CHGNet 0.3.0 (machine-learned potential) predicts that ZnFeLa₂O₆ (space group R3̄) (external pressure of 20 GPa) (remark: without LO-TO splitting) has a top optical phonon of 871 cm⁻¹.

TM predicts that Al2NP (space group Cm) (-1% uniaxial strain along [100]) has an energy relative to the unstrained cell of 0.986 meV/atom and a uniaxial stress, positive in tension of -2.118 GPa.